Simulation summary

| compound | space group | theory | result |
|---|---|---|---|
| Sc3Zr3MnTe2 | No. 189 | DFT-r2SCAN | mean atoms-in-molecules (AIM) charge on Sc 1.25 e; mean atoms-in-molecules (AIM) charge on Zr 0.64 e; mean atoms-in-molecules (AIM) charge on Mn -2.07 e; mean atoms-in-molecules (AIM) charge on Te -1.80 e |
| SrMgAl2 | Cmcm | DFT-r2SCAN | magnitude of the Mg quadrupole coupling constant 0.276 MHz; position of the highest-frequency peak in the magnesium NQR spectrum 0.076 MHz; principal EFG component V_zz at the Al site -1.14 ×10²¹ V/m²; aluminum electric field gradient (EFG) asymmetry parameter 0.31; magnitude of the Al quadrupole coupling constant 4.06 MHz; position of the highest-frequency peak in the aluminum NQR spectrum 1.20 MHz |
| La3GeS6 | No. 36 | r²SCAN+rVV10 shifted to the HSE06 gap | RI at 589 nm (along a) 2.76; n_b(589 nm) 2.67; n_c(589 nm) 3.12 |
| Y12Pd6Sn | No. 204 | DFT-r2SCAN | shortest Y–Pd bond length 2.69 angstrom; shortest Y–Sn bond length 3.50 angstrom |
| MgAl2Se4 | No. 121 | r²SCAN+rVV10 | calculated bandgap energy 2.7 eV |
| Ba2UPuS6 | No. 14 | r²SCAN+rVV10 | magnitude of the spin contribution to the uranium magnetic moment in the presence of SOC 1.19 μB; magnitude of the spin contribution to the plutonium magnetic moment in the presence of SOC 4.38 μB; total spin mag. moment incl. SO coupling 5.76 μB per formula unit |
| RbNi(CO3)2 | C2/c | r²SCAN+U | ρ × λ (worst axis) 207 ×10⁻¹⁶ Ω m² |
| NaEuP3O9 | No. 2 | DFT-r2SCAN | Eu 5d orbital occupancy per atom 0.7; occupied Eu 5d band center relative to the valence band maximum -8.21 eV; Eu 4f orbital occupancy per atom 7.0; occupied Eu 4f band center relative to the valence band maximum -0.06 eV; P 3p orbital occupancy per atom 0.8; occupied P 3p band center relative to the valence band maximum -9.51 eV |
| Mg2MnBr6 | No. 162 | r²SCAN+U+rVV10 | bulk elastic modulus 22 GPa |
| Ba3Cr2PuO9 | No. 164 | DFT-HSE06 | calculated bandgap energy 2.3 eV |
| Na2U2O7 | No. 12 | r²SCAN + spin-orbit coupling | valence-band spin-splitting energy 0.00 meV; spin-splitting parameter α of the valence band 0.00 eV Å; magnitude of the conduction-band spin splitting 0.00 meV; coefficient α of the linear-in-k spin splitting in the conduction band 0.00 eV Å |
| MoCrPt6 | No. 123 | DFT-r2SCAN | Mo 4d orbital occupancy per atom 5.1; occupied Mo 4d band center relative to the Fermi level -3.55 eV; Cr 3d orbital occupancy per atom 4.9; occupied Cr 3d band center relative to the Fermi level -1.85 eV; Pt 5d orbital occupancy per atom 8.9; occupied Pt 5d band center relative to the Fermi level -3.85 eV |
| KBaAmWO6 | F-43m | DFT-r2SCAN | electron effective mass m_n* (density of states) 1.5 m_e; N_c at 300 K 4.8e+19 per cm³; E(next same-spin CB) − E(lowest CB) 1.06 eV; absolute energy difference between the majority- and minority-spin conduction band edges 0.68 eV; m_h* 2.2 m_e; hole density-of-states effective mass 3.0 m_e |
| HfZrNiSi2 | No. 12 | DFT-r2SCAN | Si 3p orbital occupancy per atom 3.0; occupied Si 3p band center relative to the Fermi level -3.73 eV |
| C10H14N3NaO5S | No. 2 | r²SCAN+rVV10 | m_e* 9.60 m_e |
| BiUS4 | No. 10 | DFT-HSE06 | calculated lowest direct bandgap 2.20 eV |